Simulation summary

[MnCl₃(H₂O)₂]− in water, trigonal bipyramidal, sextet by B3LYP-D4/C-PCM with no outer waters -> shortest bond distance d(Mn–Cl) 2.396 Å, longest Mn–Cl bond 2.421 Å, Mn–OH2 bond length 2.311 Å